DFT results

| crystal | symmetry | system | method | remark | calculated band gap [eV] | observed |
|---|---|---|---|---|---|---|
| SnGeHfZrO6 | R3m | - | HSE06@PBE | - | 4.32 | - |
| Ga3Al2As2Sb3 | Imm2 | - | HSE06@PBE | - | 1.00 | - |
| Al3P2As | Imm2 | under uniaxial strain of -1.5% in the [001] direction | HSE06@PBE | - | 2.08 | - |
| zirconium diselenide (ZrSe2) | - | freestanding sheet, uniaxial strain of +3% in the sheet plane, transverse to the shortest primitive vector | HSE06@PBE | - | 1.26 | - |
| MgZnSnO4 | Imma | under an applied pressure of 6 GPa | WC | - | 1.64 | - |
| InB2N3 | C2/m | - | hybrid DFT (HSE06) | - | 1.31 | - |
| SiGe | Imm2 | biaxial ε_∥ = -1%, (001) plane | GFN1-xTB (tight binding) | - | 0.00 | Si0.5Ge0.5 (alloy, amorphous): optical gap = 1.43 eV (film, hydrogenated a-Si,Ge:H, about 50 at.% Ge, magnetron sputtered, Tauc plot) |
| CuPt-ordered Ga2PAs | R3m | - | GW (G0W0 from PBEsol) | - | 1.79 | GaP0.5As0.5 (alloy, F-43m): band gap = 2.05 eV |
| LuScSi2O7 | C2 | biaxial ε_∥ = +1.6%, (010) plane | DFT (r2SCAN) | - | 5.34 | - |
| In4AsSb3 | P-4m2 | - | hybrid DFT (HSE06) | - | 0.00 | - |
| SnSi5C6 | C2 | under an applied pressure of 15 GPa | DFT (LDA) | - | 1.33 | - |
| GeS2 | - | sheet, +3% uniaxial strain in its plane, at right angles to a shortest lattice vector | WC | - | 1.10 | - |
| NaMg2Ta3O10 | P4/mmm | - | B3LYP | - | 3.33 | - |
| Sb5Ga2N7 | R3m | - | DFT (PBEsol) | doubtful: the gap is so narrow that the bands may be crossed or inverted | 0.05 | - |
| YSc2InN4 | P2/m | under +3% shear between [100] and [010] | DFT (PBE) | - | 0.74 | - |
| Hf2TiO6 | I4/mmm | under an applied pressure of 4 GPa | DFT (LDA) | - | 1.36 | - |
| NiCo2Al6 | P4/mmm | under an applied pressure of 4 GPa | DFT (PBE) | - | 0.00 | - |
| AuCu2Sn | P-6m2 | - | DFT (PBE) | - | 0.00 | - |
| PbHgTe2 | R3m | - | HSE06@PBE | - | 0.73 | - |
| Hf2NS | Pmm2 | - | DFT (LDA) | - | 0.00 | - |
| TaNb4CN4 | Amm2 | +1.5% shear strain between [010] and [100] | DFT (r2SCAN) | - | 0.00 | - |
| Cu2GaAlSe4 | I-4 | under uniaxial strain of +3% in the [100] direction, other dimensions fixed | DFT (PBEsol) | - | 0.38 | unstrained CuAl0.5Ga0.5Se2 (alloy): band gap = 2.21 eV (single crystal, 10 K, from A exciton series, wavelength-modulated reflectivity) |
| TiVC2 | R-3m | biaxial ε_∥ = -2%, (11-20) plane | vdW-DF | - | 0.00 | - |
| BaCa2F6 | P-3m1 | biaxial ε_∥ = -1.6%, (0001) plane | HSE06@PBE | - | 8.88 | - |
| Sc3B5N8 | P3m1 | in the Al3B5N8 lattice | PBE+D3(BJ) | - | 0.00 | - |
| NbVNi6 | C2/m | under uniaxial strain of -2% in the [001] direction | vdW-DF-C09 | - | 0.00 | - |
| Zn2HgS2Se | P3m1 | - | DFT (LDA) | doubtful: so small a gap may close between the k-points | 0.02 | - |
| SbB5N6 | Amm2 | on the lattice of AlB5N6 | PBE+D3(BJ) | - | 0.00 | - |
| MnCoNi6 | P4/mmm | +0.8% biaxial strain in the (001) plane | AM05 | - | 0.00 | - |
| wurtzite GaN | P63mc | +2.4% biaxial strain in the (11-20) plane, other dimensions held | DFT (PBE) | - | 1.29 | unstrained GaN (P63mc): band gap = 3.39 eV (bulk) |
| SrSnTi2O6 | P4/mmm | at 4 GPa | r2SCAN+rVV10 | - | 1.73 | - |
| Ga3AlN4 | Pm | - | GW (G0W0 from PBE) | - | 3.67 | Al0.25Ga0.75N (alloy): optical gap = 4.2 eV (film, nanostructure, 10 K, approximate absorption edge, waveguide layer in GaN quantum dot heterostructure, photoluminescence excitation) |